First-principles data

CuPt-ordered GaAlAs2 (R3m), (11-20) surface, 10.0 Å film / DFT-r2SCAN / CBM depth below vacuum 4.35 eV
ordered Sc0.5In0.5N (P3m1), Ti(In), doped with 16.7% titanium / DFT-PBEsol / calculated maximum bandgap in the neighbourhood of the Fermi energy 1.497 eV / calculated E_LUMO − E_HOMO 0.000 eV
ZrSn3Se8, sheet / DFT-r2SCAN / CBM depth below vacuum 5.84 eV
chalcostibite copper antimony disulfide (100), film thickness 6.0 Å / DFT-r2SCAN / CBM depth below vacuum 4.77 eV; vs expt.: CuSbS2 (Pnma): electron affinity = 3.43 eV (XPS)
SrCd2Sb2 (P-3m1) / PET-OMat-S (machine-learned potential) / formation energy per atom -0.50 eV per atom
CrTiS4 (Cmmm), V(Ti)^0, 24-atom supercell, referenced to the pure elements / vdW-DF-C09 / defect formation energy 6.03 eV
ordered InSe0.5S0.5 (P3m1), 2D form, 2-layer / DFT (LDA) / ionization energy 5.95 eV
ordered Cs0.5K0.5YCdN2 (I-42m) / PBE0@PBE / calculated energy band gap 1.74 eV
TlAlPAs (11-20) (P3m1), film thickness 12.3 Å / DFT-r2SCAN / γ_surf 0.41 J/m2
Hf3TiN4 (Pm-3m), neutral N vacancy (next to 4 Hf and 2 Ti), 32-atom cell, from the pure elements / SevenNet-l3i5 (machine-learned potential) / defect formation energy 2.84 eV
Pb3ZrHf2O9 (Amm2) / rSCAN (remark: doubtful: it includes the strain energy of another functional's geometry) / formation energy per atom -2.83 eV per atom
ordered In0.5Ga0.5Se0.5Te0.5 (R3m) / r2SCAN+D3(BJ) / calculated maximum bandgap in the neighbourhood of the Fermi energy 0.953 eV / calculated E_LUMO − E_HOMO 0.953 eV
BiSbSTe2 (Pm) / DFT-PBEsol (remark: without LO-TO splitting) / highest-frequency Γ mode without LO–TO splitting 228 1/cm
iridium dioxide (001) (P42/mnm), film thickness 6.3 Å / DFT-PBEsol / average nearest-neighbor distance 1.905 Å / geometric slab thickness excluding atomic radii 4.806 Å / minimum atomic pair distance r_min 1.881 Å
trigonal LN (11-20), film thickness 5.1 Å / DFT-PBEsol / CBM depth below vacuum 2.77 eV; vs expt.: LiNbO3 (R3c): electron affinity = 1.5 eV
ordered CoSi0.25Ge0.75 (R3), Fe(Co) (next to 6 Co, 6 Ge and 1 Si), biaxially strained by -1% in the (0001) plane ({111} in cubic notation), 12.5% replaced by iron / vdW-DF-C09 / calculated E_LUMO − E_HOMO 0.000 eV
RhAl3 (111) (Pm-3m), film thickness 13.3 Å / DFT (LDA) / density of electronic states g(E) within roughly 0.2 eV on either side of the Fermi level 0.290 states/eV per atom
NbGeSb (P4/nmm), Bi(Sb), 1 out of 8 / DFT-PBEsol / unit-cell parameter a 3.704 Å / length of lattice vector c 8.207 Å / average nearest-neighbor distance at the 9-coordinate dopant site 3.063 Å / atomic volume change ΔΩ/Ω0 0.830 %
indium (100) (I4/mmm), film thickness 3.8 Å / DFT-PBEsol / γ_surf 0.60 J/m2; vs expt.: In (I4/mmm): mean surface energy = 0.63 J/m² (generally measured just below the melting point)
VMoC (100) (I-4m2), film thickness 6.2 Å / DFT-PBEsol / γ_surf 2.48 J/m2
ScZrGa2Ge2 (010) (Amm2), film thickness 5.8 Å / r2SCAN+SOC (remark: doubtful) / density of electronic states g(E) within roughly 0.2 eV on either side of the Fermi level 0.465 states/eV per atom
MnFe3 (Cmmm) / DFT (LDA) / calculated energy band gap 0.00 eV
Sn2Pb5GeTe2Se6 (Cm) / DFT-HSE06 / calculated energy band gap 1.17 eV
Bi4SSe5, Ga substituting for Bi (site 2 of 4) in a sheet, 1 in 8 / PBE0@PBE / CBM depth below vacuum 4.37 eV
CdI2-type platinum diselenide, -1.5% biaxial strain in the (0001) plane / GFN1-xTB (tight binding) / density of electronic states g(E) within roughly 0.4 eV on either side of the Fermi level 0.433 states/eV per atom
galena (PbS) (Fm-3m), Te substituting for S, 1 in 16 / DFT-PBEsol (remark: doubtful: it includes the strain energy of another functional's geometry) / substitution energy 0.80 eV
PbSbAsO6 (P312) / DFT-PBEsol / static dielectric constant ε0 17.4
cobalt ditelluride (010) (Pnnm), film thickness 9.3 Å / DFT-PBE / density of electronic states g(E) within roughly 0.2 eV on either side of the Fermi level 0.656 states/eV per atom
ordered GaTe0.5Se0.5, Sb(Te) in a sheet, +0.5% in-plane biaxial strain, 25% Sb doping / LAK (remark: doubtful) / E_vac − EF 5.83 eV
Cd2PI (11-20) (P3m1), film thickness 8.7 Å / PET-OMAD-S+D3(BJ) (machine-learned potential) / γ_surf 0.45 J/m2
CaCl2 (Fm-3m), (110) surface, 4.7 Å film / rev-vdW-DF2 / ionization energy 6.76 eV
epsilon-Hf3N2, V(N)^0, periodic cell with 35 atoms / DFT-r2SCAN / density of electronic states g(E) within roughly 0.4 eV on either side of the Fermi level 0.345 states/eV per atom